crystal; space group; system; theory; remark; result; expt.
RuNiGeSi; P21/m; (001) surface, 12.9 Å film; DFT-PBE; -; calculated E_gap 0.0 eV; -
Si3GeSn2; Imm2, no. 44; (100) facet, 6.1 Å thick hydrogen-passivated film; DFT-PBE; -; electron affinity (EA) 3.4 eV; -
Cr2V2O7; C2/m, no. 12; neutral vanadium-on-chromium antisite, pure-element reservoirs, 33-atom supercell; DFT-PBE; -; E_f -0.7 eV; -
GeBiSbSe4; R3m, no. 160; sheet, number of layers: 1; r2SCAN+rVV10; doubtful; ionization potential (IP) 5.1 eV; -
SiO2; -; (0001) film, about 7 Å thick, with selenium in place of the outermost oxygen; HSE06@PBE; -; calculated E_gap 3.5 eV; -
Na2CuO2; Immm; (010) surface, 4.5 Å film; RPBE; doubtful; γ_surf 0.6 J/m²; -
hexagonal MoTe2; -; sheet, 4 ML; rev-vdW-DF2; -; cleavage energy E_cl 0.4 J/m²; -
2H-SnS2; P-3m1, no. 164; sheet, 2 ML; PBE0@PBE; -; electron affinity (EA) 4.7 eV; SnS2 (P-3m1): electron affinity 4.16 eV (single crystal, 300 K, slight surface contamination, possible band bending, XPS and IPES)
AlN; -; neutral lithium at an interstitial site, pure-element reservoirs, 48-atom supercell; DFT-PBEsol; -; E_f 3.7 eV; -
ordered In0.4Al0.6As; I-4m2, no. 119; (100) facet, thickness t = 4.1 Å; SevenNet-l3i5 (machine-learned potential); -; γ_surf 0.5 J/m²; -
ZrN; -; (10-10) film, about 11 Å thick, with arsenic in place of the outermost nitrogen; DFT-PBEsol; -; electron work function 4.9 eV; -
ordered Si0.5Sn0.125Ge0.375; Fmm2, no. 42; -; GFN1-xTB (tight binding); -; "arithmetic mean of the Voigt and Reuss shear moduli 36.09 GPa; Young's modulus (Voigt–Reuss–Hill average) 93.97 GPa; energy of mixing ΔE_mix (reference states: SiGe and SiSn, both in space group Pmma) -85.01 meV atom⁻¹"; -
GeCSi6; Cm, no. 8; (010) facet, thickness t = 7.3 Å; DFT (LDA); -; near-Fermi-level density of states (DOS, window half-width ≈ 0.2 eV) 0.218 states/eV per atom; -
ordered In0.5Al0.5Sb; P-4m2, no. 115; tin-for-antimony substitution, 1 of 16 replaced; DFT-r2SCAN; -; "lattice parameter along the a axis 4.493 Å; cell parameter along the c axis 6.386 Å; average distance from the dopant site to its 4 nearest neighbors 2.719 Å; volume change per atom 0.042 %"; -
LiIr; P-6m2, no. 187; (11-20) facet, thickness t = 7.9 Å; DFT (LDA); -; γ_surf 2.6 J/m²; -
Hg2ZnSTe2; Imm2, no. 44; (010) facet, thickness t = 8.8 Å; PBE+D3; doubtful: it includes the strain energy of another functional's geometry; γ_surf 0.3 J/m²; -
Rb2CdI2Cl2; I4/mmm, no. 139; -; MS2; doubtful: the cell and its end members may not have kept one structure; energy of mixing ΔE_mix (reference states: Rb2CdCl4 and Rb2CdI4, both in space group I4/mmm) -34.69 meV atom⁻¹; -
Al; -; (110) facet, thickness t = 17.0 Å; EAM (force field); -; γ_surf 1.0 J/m²; Al (Fm-3m): mean surface energy 1.08 J/m² (solid at melting point)
Zn6S5Se; Cm, no. 8; phosphorus-for-sulfur substitution (site 1 of 5), 1 of 10 replaced; DFT-PBE; doubtful; "total spin magnetic moment of the cell 0.187 μ_B; largest single-site spin moment (m_max) 0.035 μ_B"; -
ZrO2; P42/nmc; (100) surface, 7.2 Å film; rigid-ion Morse (force field); doubtful; γ_surf 2.4 J/m²; ZrO2 (tetragonal, P42/nmc): mean surface energy 0.9 J/m² (nanostructure, surface enthalpy, nanocrystalline samples, area from XRD crystallite size, oxide melt solution calorimetry)
chalcopyrite AgInS2; I-42d; (110) surface, 4.1 Å film; DFT-PBEsol; -; γ_surf 0.4 J/m²; -
4H-Ge; -; neutral lithium at an interstitial site, 32 atoms/cell; DFT-r2SCAN; -; largest displacement of a host atom 0.062 Å; -
GaAlNP; P3m1, no. 156; (11-20) facet, thickness t = 3.5 Å; WC; -; electron affinity (EA) 3.1 eV; -
InGaO3; R-3, no. 148; (0001) facet, thickness t = 4.7 Å; vdW-DF-C09; -; electron affinity (EA) 4.0 eV; -
Fe5Ni; Cmmm, no. 65; (010) facet, thickness t = 3.9 Å; DFT-PBEsol; -; magnetic moment 2.3 μB/atom; -
In3PAsSb; Cm, no. 8; (010) facet, thickness t = 8.9 Å; SCAN; -; calculated E_gap 1.1 eV; -
TlAlSSe; R3m, no. 160; (11-20) facet, thickness t = 5.5 Å; DFT-PBE; doubtful: it includes the strain energy of another functional's geometry; γ_surf 0.1 J/m²; -
ordered In0.6Ga0.4As; Cm, no. 8; (010) facet, thickness t = 4.2 Å; DFT-PBE; -; electron affinity (EA) 3.7 eV; -
Cd3ZnS2Se2; Cm; (010) surface, 8.4 Å film; CHGNet 0.3.0 (machine-learned potential); -; γ_surf 0.2 J/m²; -
MoSi2-type Ti2Zn; I4/mmm, no. 139; (001) facet, thickness t = 21.4 Å; DFT-r2SCAN; -; electron work function 4.0 eV; -
α-LiSiNO; -; (100) facet, thickness t = 5.2 Å; DFT-PBE; -; γ_surf 1.3 J/m²; -
Sc3GaBAl3N8; Pm; -; DFT-HSE06; doubtful: it includes the strain energy of another functional's geometry; energy of mixing ΔE_mix (reference states: Sc3Ga2Al3N8 and Sc3B2Al3N8, both in space group Pm) 34.58 meV atom⁻¹; -